DFT results

optB88-vdW//rev-vdW-DF2 predicts that CHCHO* dissociation to C2H2* + O* at the (211) surface of iridium (remark: the same calculation in rev-vdW-DF2 missed its lab check) has an Ea from the adsorbed reactant of 1.05 eV.

r2SCAN+rVV10 predicts that single Mn atom on free-standing monolayer 1H-MoTe2 with a single Mo vacancy (at its most stable site) has a normal distance to the central plane of the 2D layer of 0.00 Å, a Mn Bader charge of 0.71 e, a μ_Mn (Hirshfeld) of 2.95 μ_B, a spin moment of the whole cell (N↑ − N↓) of 1 μ_B and a nearest-neighbor Mn–Te distance of 2.64 Å.

hybrid DFT (HSE06) gives O-vacancy-assisted migration of O-site C in bixbyite In2O3 (path: the lowest for long-range travel, charge 0) (remark: depends on the cell's size; a rival form or path lies close; not checked against measurements) a volume of migration, defined as +∂Em/∂p of 1.9 Å³, a strain derivative of the migration barrier for biaxial strain in the (001) plane (tensile positive), minimum over orientations of -195 meV/%, a rate of change of the diffusion barrier with equibiaxial tensile strain in the (001) plane, highest value over orientations of 100 meV/%, a lower limit over orientations of the slope of hopping barrier versus tensile strain, uniaxial loading along [110] of -88 meV/% and a (∂Em/∂ε)_max over orientations, uniaxial stress along [110], tension positive of 59 meV/%.

PBEsol ΔSCF on r2SCAN+rVV10 geometries gives a surface Si atom (bonded to 3 O and C; 2.7 Å below the adsorbate-free surface's top heavy atom) beside reacted XeF2 (split into Xe (with no bond to the surface), CH3F (with CH3 from the slab, with no bond to the surface) and F (on Si)) on amorphous SiO2 with 4.1 Si-CH3 groups/nm² (at a coverage of 0.69/nm²) (remark: its lab check passed, but had no case like this; one small patch, and a learned potential made the glass; other products may be lower) a Si 2p3/2 core-electron binding energy (CEBE) from the adsorbate-free substrate's vacuum level on a scale anchored to one measured line of 107.38 eV and a Si 2p3/2 core-level shift with respect to the substrate line of -0.45 eV.

harmonic transition-state theory on r2SCAN+rVV10//rev-vdW-DF2 predicts that the reaction MoO* → Mo* + O* on Mo/N-terminated β-Mo2N(001) (remark: the same calculation in rev-vdW-DF2 missed its lab check on barriers; the saddle has no imaginary mode on a rigid slab) has a log10 of the forward rate constant in s⁻¹ at 200 °C of 1.1, a log10 of the forward rate constant in s⁻¹ at 300 °C of 3.2, a log10 of the forward rate constant in s⁻¹ at 400 °C of 4.7 and a log10(k_rev/s⁻¹) at 300 °C, per site at unit coverages of 10.4.

a collision-limit estimate on CCSD(T)//PBE0-D3(BJ) gives the gas-phase reaction SeMe(NHMe) → SeMe + NHMe (remark: not checked against measurements) an upper-bound log10 k(p→∞) at 200 °C, with k in s⁻¹ of -5.9, an upper-bound log10 k(p→∞) at 300 °C, with k in s⁻¹ of -1.7 and an upper-bound log10 k(p→∞) at 400 °C, with k in s⁻¹ of 1.2.

ωB97M-V//r2SCAN+rVV10 gives the reaction C5H13O2Si* + H* → C3H8 + C2H6O2Si* at a full inhibitor layer of trimethoxy(propyl)silane (bound by Si(nPr)(OMe)3 + H* → SiC5H13O2* + CH4O; 2.5 per nm²) on amorphous HfO2 with 6.7 OH/nm² (1.19 nm² supercell) (remark: r2SCAN+rVV10 missed its lab check on layers' densities and losses; one patch of a glass that a learned potential made) an activation energy Ea of 2.36 eV, a reaction energy before product desorption of -0.08 eV, a reaction energy to the separated products of 0.35 eV and a ΔE_des (gaseous product) of 0.43 eV.

transition-state theory on HSE06-D3(BJ)//r2SCAN+rVV10 gives the reaction Cl* + SiH3Cl → H* + SiH2Cl2 on Cl-passivated Si(100)-2×1 with each dimer atom bonded to one Cl (1.18 nm² supercell, gas pressure 10 Pa) (remark: r2SCAN+rVV10 missed its lab check on sticking probabilities) a log10(net TOF / s⁻¹) at 150 °C, without competing reactions of -14.4, a log10(net TOF / s⁻¹) at 250 °C, without competing reactions of -11.5, a log10(net TOF / s⁻¹) at 350 °C, without competing reactions of -9.6 and a log10(net TOF / s⁻¹) at 450 °C, without competing reactions of -8.1.

transition-state theory on r2SCAN+rVV10 gives (2,4-dimethylpentadienyl)(ethylcyclopentadienyl)ruthenium adsorbed on a full inhibitor layer of ethanol (bound by EtOH → C2H5O* + ½ H2; 6.7 per nm²) on bare TiN(100) (1.78 nm² cell, gas at 10 Pa) (remark: not checked against measurements; with estimated vibrations) a log10(θ) at adsorption-desorption equilibrium for the intact molecule, 250 °C, reactions ignored of -10.6.

DFT (r2SCAN) predicts that S at the coincidence interface of Rh(111) with Al-terminated α-Al2O3(0001) (substituting for Rh 2.8 Å from the interface plane, one solute atom per 0.75 nm², matched at 3:1 surface cells, rotated by 30°, Al2O3 strained by -2.2% and -2.2%) (remark: not checked against measurements; an idealized interface, with no sites tried inside the Al2O3; the cell's two interfaces act on each other across the thin layer; the host has moments that may be an artifact) has an impurity segregation energy with respect to the substitutional position in bulk Rh (negative = attractive) of -0.16 eV.

r2SCAN+rVV10 predicts that the reaction O-H* + O-AlMe2* → (O)2AlMe* + CH4 (later ligand exchange; following O-H* + AlMe3 → O-AlMe2* + CH4; the grafted Al is bonded to one O and one OH of the surface) on hydroxyl-covered α-Al2O3(0001) surface bearing 15.3 bridging OH groups nm⁻² (1.37 nm² surface cell) (remark: this method missed its lab check on barriers) has a barrier height of 0.75 eV and a reverse activation barrier measured from the adsorbed final state of 1.94 eV.

transition-state theory on optB88-vdW//r2SCAN+rVV10 gives the reaction O-H* + Mo(NtBu)2(NMe2)2 → O-Mo(NtBu)(NHtBu)(NMe2)2* (Mo(NtBu)2(NMe2)2 = bis(tert-butylimido)bis(dimethylamido)molybdenum) on hydroxylated m-ZrO2(-111) with 4.5 × 10¹⁴ bridging OH/cm² (1.33 nm² supercell, gas pressure 10 Pa) (remark: r2SCAN+rVV10 missed its lab check on sticking probabilities; includes a rearrangement of the surface; the product can fall back, so it assumes a further step that takes 1 s; the product is barely a minimum) a log10(net TOF / s⁻¹) at 150 °C, without competing reactions of -3.7, a log10(net TOF / s⁻¹) at 250 °C, without competing reactions of -4.6, a log10(net TOF / s⁻¹) at 350 °C, without competing reactions of -7.2 and a log10(net TOF / s⁻¹) at 450 °C, without competing reactions of -9.1.